Computed values

Al2STe2 (I41md); PBEsol; E_form -0.52 eV per atom
HfPd2O6 (P-31m); RPA@r²SCAN; E_form -1.45 eV per atom